DFT results

Within DFT (r2SCAN), monoclinic K$_2$Al$_2$O$_3$F$_2$ (C2/m) is found to have a ΔH$_f$ of -3.12 eV/atom. monoclinic SrZrGe$_2$O$_7$ (C2) was studied in DFT (r2SCAN), where its ΔH$_f$ equals -2.66 eV/atom.